| formula | space group | case | method | remark | result |
|---|---|---|---|---|---|
| ZnPd5Hf | P4/mmm | - | r2SCAN | - | phonon-limited resistivity at 300 K 9.9 μΩ cm |
| PtK2S2 | Immm | - | TASK | - | calculated smallest direct gap 2.491 eV |
| AlCu2 | Cmc2_1 | - | r2SCAN | without LO-TO splitting | highest zone-center phonon 338 cm⁻¹ |
| InB3N4 | P-4m2 | - | SCAN | - | calculated smallest direct gap 1.851 eV |
| MgZn2In2Se6 | P1 | - | PBEsol | - | transverse speed of sound in a polycrystal 1.905 km/s; elastic Debye temperature 214.3 K; hole mass (harmonic mean over directions) 0.305 m_e |
| GeBr4 | I-42m | - | r²SCAN+D3(BJ) | - | lowest optical phonon at the zone centre (negative if imaginary) 38.72 cm⁻¹ |
| MgRaPH | P3m1 | -0.5% (0001) biaxial strain | HSE06 | - | calculated band gap 2.70 eV |
| RuTiZrN3 | P312 | - | HISS | - | volume 10.4 Å³ per atom |
| Pt2B | P63/mmc | +3.38% shear strain between [0001] and [11-20] | vdW-DF3-opt2 | - | density of states within about 0.2 eV of the Fermi level 0.574 states/eV per atom; energy relative to the unstrained cell -0.327 meV/atom; shear stress -0.087 GPa |
| Ca3BaSe4 | P4/mmm | 2 GPa | PBEsol | - | static dielectric constant 14.6 |
| CdCaK2Sb2 | P-4m2 | ε_[100] = +1.2%, uniaxial | PET-MAD-S 1.6 (machine-learned potential) | - | volume 34.9 Å³ per atom |
| CuPdPtHf | I-4m2 | +2.4% (001) biaxial strain, out-of-plane dimension fixed | HSE06 | - | lowest optical phonon at the zone centre (negative if imaginary) 109.8 cm⁻¹ |